Simulation summary

NH₂,H-passivated AlN(101̄0) (1 NH₂ per outermost Al, 1 H per outermost N), recoil ejection of Al(NH2) from the surface, kick along the outward normal to the group Al(NH2) as a whole, which has 3 Al-N bonds to the surface and whose Al lies 2.49 Å below the highest atom, 0.93 nm² cell at 0 K, one trajectory after a recoil of 17.25 eV
functional: r2SCAN molecular dynamics
kinetic energy of the Al(NH2) along the normal (at 62.3 fs): 2.54 eV
kinetic energy of the Al(NH2) along the normal (at 78.66 fs): 2.06 eV
kinetic energy of the Al(NH2) along the normal (at 94.94 fs): 2.12 eV